formula  space group  system  theory  formation energy [eV]
Al$_{2}$Ge$_{2}$O$_{7}$  #15  neutral vacancy on the germanium sublattice, μ_Ge at the Ge-rich limit  r²SCAN  10.88
chalcopyrite ZnSiAs2  I-42d  neutral As vacancy, As-rich  r²SCAN  3.17
La$_{3}$ScO$_{6}$  #36  neutral vacancy on the lanthanum sublattice, 8b site (0.19, 0.39, 0.04), under La-rich conditions  r²SCAN  12.33
kagome-staircase Ni$_{3}$V$_{2}$O$_{8}$  -  neutral vacancy on the oxygen sublattice, 16g site at (0.23, 0.12, 0.5), under O-rich conditions  r2SCAN+U  4.98